First-principles data

silver (Ag) (space group R-3m), uniaxial [1-100] strain of +1.5% / r2SCAN meta-GGA (remark: doubtful) / E_strain: 1.148 meV per atom
SrPbRu2O6 (space group Amm2), (001) biaxial strain, ε∥ = +2.4%, ε⊥ = 0 / MACE-MPA-0 (machine-learned potential) / E_strain: 12.61 meV per atom / average in-plane normal stress (+ tensile, − compressive): 6.283 GPa
brownmillerite Sr2In2O5 (space group Ima2), -2% uniaxial strain along [001] / DFT (PBE) / E_strain: 2.548 meV per atom / longitudinal stress in uniaxial tension (+) or compression (−): -2.428 GPa
Sn3C2Ge (space group P3m1), -1.2% biaxial strain in the (0001) plane / PET-MAD-S 1.6 (machine-learned potential) / E_strain: 3.162 meV per atom / average in-plane normal stress (+ tensile, − compressive): -2.178 GPa